When tetragonal Rb2AsOF5 (I4mm) is calculated with revTPSS (remark: doubtful: it includes the strain energy of another functional's geometry), the E_f is -2.34 eV per atom.

When tetragonal NiAu (P4/nmm) is calculated with r2SCAN meta-GGA, the E_f is 0.09 eV per atom.

When PbCdSn2S4 (C2/m) is calculated with MS-PBEl, the E_f is -0.36 eV per atom.

We ran RPA@r2SCAN on monoclinic Li3AlGa2O6 (C2/m) (remark: doubtful: it includes the strain energy of another functional's geometry) and found that its E_f is -2.50 eV per atom.